First-principles data

Crystal  Space group  Case  Functional  Result
CuBaAs  P213, No. 198  -  HLE17  calculated maximum gap around the Fermi energy 1.293 eV; calculated energy gap between occupied and unoccupied states 1.293 eV
SnGe5Se5Te  P3m1  -  GGA-PBEsol  calculated maximum gap around the Fermi energy 0.299 eV; calculated energy gap between occupied and unoccupied states 0.299 eV
Tl2ScKI6  R3, No. 146  Br substitutional on I (site 1 of 2), 1 out of 18  r2SCAN+rVV10  calculated maximum gap around the Fermi energy 2.594 eV; calculated energy gap between occupied and unoccupied states 2.594 eV
TiZrGe2O8  P2, No. 3  Al substitutional on Ge (site 1 of 2), 1 out of 4  r²SCAN  calculated maximum gap around the Fermi energy 3.064 eV; calculated energy gap between occupied and unoccupied states 0.000 eV
AlB6N7  C2  neutral N vacancy (site 3 of 4), 56-atom cell  mBEEF  calculated maximum gap around the Fermi energy 2.562 eV; calculated energy gap between occupied and unoccupied states 0.973 eV
ZnMgSSe  Cm, No. 8  Cu substitutional on Zn (site 1 of 3), 1 out of 9  MS0  calculated maximum gap around the Fermi energy 2.046 eV; calculated energy gap between occupied and unoccupied states 0.045 eV
titanite-type CaGe2O5  C2/c  Fe substituting for Ge (6-fold site), 1 in 8  r2SCANh  calculated maximum gap around the Fermi energy 2.140 eV; calculated energy gap between occupied and unoccupied states 2.140 eV; total magnetization of the cell 4 Bohr magnetons; maximum local spin moment 3.299 Bohr magnetons
Be2Cl3I  Cm, No. 8  -  DD-r2SCANH  calculated maximum gap around the Fermi energy 8.471 eV; calculated energy gap between occupied and unoccupied states 8.471 eV